Calculated properties

Pb substituting for Al in Cu3Al (Pm-3n) (1 in 8) was studied in MACE-MPA-0 (machine-learned potential), where its substitution energy equals 1.56 eV.
Cu substituting for Ti in TiS (P63/mmc) (1 in 18) was studied in r²SCAN, where its substitution energy equals 2.57 eV.
Within r²SCAN, Zn substituting for Cd (site 1 of 2) in CdHgSSe (Pm) (1 in 8) is found to have a substitution energy of -0.18 eV.
Within PBEsol, a Zn dopant on a Ga site (ZnGa) in Ti4GaGeN2 (P-6m2, hexagonal) (substitution level 1/4) is found to have a substitution energy of 0.70 eV.
Within r²SCAN, a Zn dopant on an In site (ZnIn) (site 2 of 3) in ordered In0.5Ga0.5N (Pm, monoclinic) (substitution level 1/6) is found to have a substitution energy of 1.22 eV.
Within PBEsol, an Ag dopant on a Na site (AgNa) in KNa2BO3 (Pmmn, orthorhombic) (substitution level 1/8) is found to have a substitution energy of 2.90 eV.
Within HSE06, an Au dopant on a Ti site (AuTi) (site 2 of 2) in D024 TiPd3 (P6_3/mmc, hexagonal) (substitution level 1/12) (remark: doubtful: it includes the strain energy of another functional's geometry) is found to have a substitution energy of 1.57 eV.
Within GAM, Cl substituting for Se in CdInAlSe4 (I-4) (1 in 20) (remark: doubtful: it includes the strain energy of another functional's geometry) is found to have a substitution energy of -0.13 eV.
A Si dopant on a C site (Si_C) (next to 3 Ta and 3 V) in HfTaVC2 (R3m, rhombohedral) (substitution level 1/14) was studied in r2SCAN+SOC (remark: doubtful: it includes the strain energy of another functional's geometry), where its substitution energy equals 3.12 eV.
A Si dopant on an O site (SiO) in calcium oxide (substitution level 1/16) was studied in r2SCAN+D3(BJ)-ATM, where its substitution energy equals 11.30 eV.
An Al dopant on an As site (AlAs) in La4GeAs2 (I-42d, tetragonal) (substitution level 1/8) was studied in HSE06 (remark: doubtful: it includes the strain energy of another functional's geometry), where its substitution energy equals 2.88 eV.
Within r²SCAN, an Ag dopant on a Mg site (AgMg) (site 1 of 2) in beta-magnesium molybdate (substitution level 1/4) is found to have a substitution energy of 6.84 eV.